At the WC level, the (100) surface of NbMo (P4/nmm) (6.8 Å film) shows a density of states within about 0.2 eV of the Fermi level of 1.132 states/eV per atom.